1. eta-AuSn4 in Ccce: PBEsol+D3 average DOS within approximately ±0.4 eV of the Fermi level 0.443 states/eV per atom
2. AlZrB₄ in #51, m/n superlattice, m = 2, n = 2: HISS average DOS within approximately ±0.4 eV of the Fermi level 0.126 states/eV per atom
3. Pt₁₀RhIr in #139, pressurized to 1.5 GPa: HSEsol average DOS within approximately ±0.4 eV of the Fermi level 1.078 states/eV per atom
4. Ti₂SSeTe₂ in #156: rVV10 average DOS within approximately ±0.4 eV of the Fermi level 0.578 states/eV per atom, shear modulus (VRH average) 18.91 GPa, Hill Young's modulus EH 48.02 GPa, stiffness matrix element C11 90.48 GPa, stiffness matrix element C12 26.52 GPa, stiffness matrix element C13 15.83 GPa
5. In₃Cr₂NbHf₆ in #65: HSEsol average DOS within approximately ±0.4 eV of the Fermi level 0.455 states/eV per atom, mixing energy relative to Hf₂CrIn and Hf₂NbIn in the P4/mmm structure 23.74 meV per atom
6. Ga₄Mo₂Ti₅Hf in #12: PBEsol average DOS within approximately ±0.4 eV of the Fermi level 0.587 states/eV per atom, shear modulus (VRH average) 63.25 GPa, Hill Young's modulus EH 166.0 GPa, highest Γ-point phonon frequency of the simulation cell 303.5 1/cm, mixing energy relative to Ti₃MoGa₂ and Hf₃MoGa₂ in the Cmmm structure 31.29 meV per atom, Poisson's ratio (Hill) 0.312
7. Sc₄YLa₃Sb₄ in #107, [001], [100] shear strain component = +3.6%: HSE06 average DOS within approximately ±0.4 eV of the Fermi level 0.683 states/eV per atom, strain-induced change in total energy 4.122 meV per atom, shear component of the stress tensor 1.326 GPa
8. BaTeSeS in #25: HSE12s average DOS within approximately ±0.4 eV of the Fermi level 0.103 states/eV per atom, highest Γ-point phonon frequency of the simulation cell 248.4 1/cm